First-principles data

Zr3As (space group Cmcm), (010) surface / r2SCAN / specific surface energy 1.81 J m-2
BiInO3 (space group R-3, #148) / vdW-DF3-opt2 / formation enthalpy -1.49 eV per atom
Ti3W2C4N (space group R-3m, #166) / r2SCAN / bulk modulus B 324 GPa
Zn3Ga4Ge6N14 (space group P3, #143) / HSE06 / theoretical smallest direct band-gap energy E_g,dir 3.38 eV
NaNi2AlO6 (space group Pmm2, #25) / r2SCAN+U+rVV10 / bulk modulus B 72 GPa
Re3N (space group P63/mmc, #194), (0001) surface / r2SCAN / work function Φ 5.65 eV
BaCu2O4 (space group P4/mnc, #128) / r2SCAN+U / elastic shear modulus 25 GPa / Young's modulus of elasticity 67 GPa
Mg3TeSe2 (space group Immm, #71) / HSE06 / theoretical smallest direct band-gap energy E_g,dir 1.56 eV / theoretical band gap in the presence of spin-orbit coupling 1.54 eV
Sn2Ge7Si2 (space group P42/ncm, #138) / the study of doping limits (r2SCAN, against HSE06's band edges) / p-type pinning energy relative to the VBM -0.90 eV / depth of the n-type pinning level below the bottom of the conduction band -0.12 eV
Mg2Ni4Ir9Cu5 (space group R3m, #160) / r2SCAN / volume 13.1 Å3/atom
Si2(CN2)N2 (space group P42/m, #84) / r2SCAN / crystal density 1.60 g cm⁻³ / energy relative to the most stable decomposition products 163 meV atom⁻¹ / cohesive energy (E_coh) 5.84 eV per atom
NbVO5 (space group Pnma, #62), (101) surface / r2SCAN+rVV10 / semilocal EA 6.03 eV / ionization potential (semilocal DFT) 8.81 eV
Co3Ga2Sn (space group P4/nmm, #129) / r2SCAN / crystal density 8.27 g cm⁻³ / cohesive energy (E_coh) 3.75 eV per atom / density of states at the Fermi level 0.412 per eV per atom
K2LiAlAs2 (space group P-4m2, #115) / r2SCAN+rVV10 / formation enthalpy -0.75 eV per atom
Pd5PtSnSi2 (space group Pm, #6) / r2SCAN / bulk modulus B 174 GPa
T-CuO / r2SCAN+U+rVV10 / theoretical smallest direct band-gap energy E_g,dir 1.66 eV
Ba10Ca4MnMo5O30 (space group I4/m, #87) / r2SCAN+U / formation enthalpy -2.87 eV per atom
Ca3LaFe8As8 (space group P4/mmm), (001) surface, slab: large / r2SCAN / energy of adsorption of OH (r²SCAN meta-GGA) -1.20 eV / energy of adsorption of H2O (r²SCAN meta-GGA) -0.86 eV / r²SCAN relative adsorption energy ΔΔE_ads(OH − H2O) -0.33 eV
Sr4UON4 (space group I4/m, #87) / r2SCAN / theoretical energy band gap 1.69 eV
CaNb2O4 (space group Cmcm, #63), (110) surface / r2SCAN / work function Φ 3.69 eV
LiPb3SiSe4Br3 (space group P-3, #147), (21-31) surface / r2SCAN / specific surface energy 0.20 J m-2
Co7Ge (space group Pmm2, #25) / r2SCAN / bulk modulus B 206 GPa
LuRhO3 (space group Pnma, #62) / r2SCAN / net spin moment 0.00 μB/atom
Na6WN4 (space group P63mc, #186), (21-30) surface / r2SCAN / specific surface energy 0.58 J m-2